Calculated properties

Compound	System	Method	Remark	Segregation energy relative to the same defect in bulk CuAl2 (negative = favourable) [eV]
diffusion of the interstitial N along the (112)[1-10] symmetric tilt grain boundary in θ-CuAl2	-	r²SCAN	not checked against measurements; some host atoms leave their sites in the lowest form	-0.07
diffusion of the interstitial H along the coincidence interface of Al-terminated θ-CuAl2(001) with O-terminated α-quartz SiO2(0001)	3:5 supercell match, relative rotation 15°, with the strain (3.5% and -0.4%) applied to SiO2	r²SCAN	this method missed its lab check; an idealized interface	-0.73